the reaction CH3CH2OH* → CH3CHOH* + H* on Rh(111) precovered with 1.9 (EtCp) per nm², 1.57 nm² cell by optB88-vdW//rev-vdW-DF2 (remark: not checked against measurements) => reaction energy (each species adsorbed separately) 0.02 eV